{"compound": "silicon dangling bond backed by one germanium, one oxygen and one silicon atom near the interface of HfO2/SiO2 on Si0.75Ge0.25(001) strained to the silicon lattice", "system": "0.6 Å into the Si0.75Ge0.25 from interface 1, the upper (001) face of Si0.75Ge0.25 against SiO2, total charge +1, reaction: Si-H → H in one of that atom's back bonds", "method": "HSE", "remark": "one path at one site in one model; this method missed its lab check", "transition-state energy relative to the neutral passivated site and a hole at the Si0.75Ge0.25 valence-band maximum [eV]": 2.08}